Crystal  Symmetry  Theory  Heat of formation [eV/atom]  experiment
FeCo2Sn2S2  C2/m  PBEsol  -0.42  -
Ba2RhIr3  R-3m  r²SCAN  -0.14  -
tetragonal Mo2B  I4/mcm  r²SCAN  -0.33  formation enthalpy = -106.8 kJ/mol (tetragonal)
antifluorite Rh2P  -  PBE  -0.77  -
Ba3Cu6Sn2Sb4  I4/mmm  r²SCAN  -0.51  -
Na2GeTeO6  R3  r²SCAN  -1.68  -
YZnGa  P63/mmc  r2SCAN+rVV10  -0.66  -
D022 TaAl3  I4/mmm  r2SCAN+rVV10  -0.36  formation enthalpy = -26.1 kcal/mol (298 K)
CaAuBi  P4/nmm  r2SCAN+rVV10  -0.66  -
RbAg2AsS4  I222  r2SCAN+rVV10  -0.46  -
KLi3O2  C2/m  r²SCAN  -1.73  -
Tl3SbO3  P21/c  r2SCAN+rVV10  -1.02  -